First-principles data

According to DFT-r2SCAN, RaYMn₂O₅ [P222₁] has a maximum local magnetic moment of 3.46 μ_B, a saturation magnetic polarisation Js of 0.00 T and a ferromagnetic stabilization energy relative to the lowest competing magnetic order of -44 meV per magnetic atom.

According to DFT-r2SCAN, Li₂Mn₂O₅ [P1̄] has a maximum local magnetic moment of 2.45 μ_B, a saturation magnetic polarisation Js of 0.00 T and a ferromagnetic stabilization energy relative to the lowest competing magnetic order of -6 meV per magnetic atom.